Simulation summary

optB86b-vdW run on TiCu2Al in Fm-3m, #225, Ni replacing Cu, 1 in 16 (remark: doubtful: it includes the strain energy of another functional's geometry) finished: energy of substitution = -0.76 eV
r²SCAN run on Ti3Pt2NiGe3 in Imm2, (100) surface, 8.2 Å film finished: workfunction = 4.19 eV
DFT-LDA run on Mn3Ni in I4/mmm, #139, (100) face, 8.7 Å film (remark: doubtful) finished: density of states N(E) averaged over approximately EF ± 0.2 eV = 1.252 states/eV per atom, spin polarisation of the electronic states near the Fermi level = -10.31 %, maximum spin magnetic moment on a single atom = 2.417 Bohr magnetons
PET-OMAD-S (machine-learned potential) run on HfZr5GaBi2 in Amm2, #38 finished: shear sound speed (polycrystalline) = 2.207 km s⁻¹, Debye temperature (elastic) = 261.9 K
r²SCAN run on Sn3Si5Ge8 in R3m, #160 finished: density of states N(E) averaged over approximately EF ± 0.4 eV = 0.048 states/eV per atom
N12 run on Ta2Mo in C2/m, (100) surface, 4.0 Å film finished: workfunction = 3.81 eV
HSE run on Rb2NaLaF6 in I4/m finished: calculated band gap = 8.37 eV
HSE run on SrCaCo4GaB3 in C2, #5 finished: density of states N(E) averaged over approximately EF ± 0.4 eV = 0.142 states/eV per atom
GGA-PBEsol run on Hf3Ni4Si4 in Immm, #71 finished: density of states N(E) averaged over approximately EF ± 0.4 eV = 0.375 states/eV per atom
r²SCAN run on Li4Cl3Br in Pm-3m, #221, Pb replacing Li (next to 6 Cl), 1 in 32 finished: net spin magnetization integrated over the cell = 0.998 Bohr magnetons, maximum spin magnetic moment on a single atom = 0.323 Bohr magnetons
GAM run on barium zinc oxide (BaZnO2) in Pna21, #33, (100) face, 12.6 Å film finished: calculated band gap = 1.78 eV
r²SCAN run on CaMgPt2Al2 in P-3m1, #164, (10-10) face, 3.8 Å film finished: specific surface energy = 1.64 J/m2
GGA-PBEsol run on NbWGe2Si2 in C2/m, #12, (100) face, 4.1 Å film finished: workfunction = 4.44 eV
r²SCAN run on Co13Pd in Cm, #8, neutral missing Co atom (site 7 of 13), 42-atom cell, Pd-rich finished: E_f = 1.79 eV
r²SCAN run on TiNi7 in P-6m2, #187, neutral He interstitial, 24-atom cell finished: density of states N(E) averaged over approximately EF ± 0.4 eV = 1.082 states/eV per atom, spin polarisation of the electronic states near the Fermi level = -46.32 %, net spin magnetization integrated over the cell = 5.047 Bohr magnetons, maximum spin magnetic moment on a single atom = 0.543 Bohr magnetons
GGA-PBEsol run on Fe4Co6NiPd5 in P-1 finished: density of states N(E) averaged over approximately EF ± 0.4 eV = 1.090 states/eV per atom, spin polarisation of the electronic states near the Fermi level = -61.20 %, maximum spin magnetic moment on a single atom = 2.704 Bohr magnetons
r2SCAN+SOC run on HfTi4W in Cmmm, #65 finished: heat of formation = 0.06 eV per atom
LAK run on AuNiBi in F-43m, #216 finished: density of states N(E) averaged over approximately EF ± 0.4 eV = 0.480 states/eV per atom
r2SCAN+SOC run on YPdGa in Pnma, (001) surface, 3.8 Å film (remark: doubtful: it includes the strain energy of another functional's geometry) finished: specific surface energy = 1.36 J/m2
r²SCAN run on MnNi2Al3, (110)-oriented slab, about 8 Å thick, with Ga for the outermost Al finished: density of states N(E) averaged over approximately EF ± 0.2 eV = 0.443 states/eV per atom, spin polarisation of the electronic states near the Fermi level = -6.77 %, maximum spin magnetic moment on a single atom = 3.845 Bohr magnetons
PBE0-1/3 run on Mg2CdSe3 in Cc finished: calculated width of the largest electronic gap close to EF = 4.106 eV, calculated energy separation between the highest filled and lowest empty states = 4.106 eV
HSE run on L21 TbPd2Sn, (110) face, 9.5 Å film finished: calculated band gap = 0.00 eV
DFT-LDA run on HfTa2MoC4 in I-4m2, #119, Sn replacing Ta (site 1 of 2), 25% Sn finished: density of states N(E) averaged over approximately EF ± 0.4 eV = 0.330 states/eV per atom
optB88-vdW run on cubic BaFeO3 in Pm-3m, Cs substituting for Ba, 1 in 8 (remark: doubtful) finished: density of states N(E) averaged over approximately EF ± 0.4 eV = 0.323 states/eV per atom, spin polarisation of the electronic states near the Fermi level = -20.48 %
HSE run on InAl2NAs2 in P3m1, #156, (11-20) face, 3.9 Å film finished: electron affinity = 3.35 eV
TM run on Sc3Zr in P63/mmc, #194, (0001) face, 5.1 Å film finished: workfunction = 3.80 eV
MACE-MPA-0+D3(BJ) (machine-learned potential) run on SnSe5 in C2/m, sheet, 1 layer finished: cleaving energy = 0.39 J/m2
rev-vdW-DF2 run on NbPdCu4 in F-43m, #216 finished: density of states N(E) averaged over approximately EF ± 0.4 eV = 0.535 states/eV per atom
r²SCAN run on Pd8SnSb2 in C2/m, #12, (100) face, 13.8 Å film finished: mean NN distance = 2.664 angstrom, slab thickness d between the centres of the outermost atoms = 12.34 angstrom, shortest interatomic contact = 2.600 angstrom
HSE run on InAlGa6Sb8 in Fmm2, #42, far pair finished: minimum distance between the two aluminum atoms = 7.581 angstrom
HSE run on CdGeBr4 in C2/m, #12 finished: average electron effective mass = 0.46 mₑ
GGA-PBEsol run on V2In in I4/mmm, #139, (110) face, 11.2 Å film finished: density of states N(E) averaged over approximately EF ± 0.2 eV = 1.035 states/eV per atom